Simulation summary

[r²SCAN] GaN (No. 186), Ca on Ga's site at the perfect basal screw dislocation, Burgers vector 1/3⟨11-20⟩, line along ⟨11-20⟩, core structure: shuffle set, in the middle of a six-membered ring, one defect per 12.7 Å of line: shortest interatomic distance to Ca at the core in charge state -1 = 2.27 angstrom, Löwdin atomic charge of Ca at the dislocation core (defect charge state -1) = 1.84 e, separation between the most favourable binding site and the centre of the dislocation core in charge state -1 = 1.2 angstrom, excess Voronoi volume of its most stable site in the clean dislocation core, for charge state -1 = 2.1 %